DFT results

PBEsol (partly with r2SCAN force constants) + T-matrix and Boltzmann transport run on 4H-silicon carbide (P63mc), Al at an interstitial site, 4H, q = +1, without phonon-carrier scattering, isotropic average (remark: the same calculation in r2SCAN missed its lab check on dopants that give free carriers; the defect's scattering is probably a little low; rough, as it's largely extrapolated to long waves; from a small supercell, whose images affect the defect strongly) finished: phonon thermal conductivity at 300 K and a defect density of 1 × 10²¹ cm⁻³ = 73.2 W/(m K)